formula & space group & theory & remark & surface energy per unit area [J/m^2] \\
\hline
monoclinic yttrium thiophosphate(001) slab & C2/m & r2SCAN+rVV10 & - & 0.12 \\
orthorhombic As2Rb3Tl(211) slab & Ibam & r2SCAN+rVV10 & perhaps lowered by a distortion & 0.27 \\
rhombohedral As2Cu4Sr(0001) slab & R-3m & DFT-PBE & - & 0.76 \\
rhombohedral Al12As(0001) slab & R-3m & DFT (r2SCAN) & - & 0.27 \\